Cs₂BiF₆ (space group Fm3̄m, no. 225) by r²SCAN -> bulk modulus 13 GPa
TlCdSbTe₃ (space group R3m, no. 160) by r2SCAN+rVV10 -> bulk modulus 36 GPa